According to r²SCAN on HSE06 geometries, the F_{i}–H_{i} pair in baddeleyite (zirconia) (charge +1, spin 1/2, about C1 symmetry, nucleus: Zr with 7 O at 2.07 to 2.24 Å, 2.19 Å from the atom with the most spin) (remark: the isotropic part lacks core polarization; in a test radical the isotropic part was over 25% off the all-electron value) has an axial ⁹¹Zr hyperfine coupling b (A∥ = a + 2b) of 0.62 MHz.
According to PBEsol on HSE06 geometries, Ge_{Hf} in ordered Hf0.5Zr0.5O2 (Pc, No. 7) (polar orthorhombic phase, Hf and Zr in alternate (001) planes, charge -1, spin 1/2, about C1 symmetry, nucleus: Zr with 7 O at 2.06 to 2.29 Å, 3.45 Å from the atom with the most spin) (remark: this charge is never the stable one; the isotropic part lacks core polarization) has an axial ⁹¹Zr hyperfine coupling b (A∥ = a + 2b) of -0.85 MHz.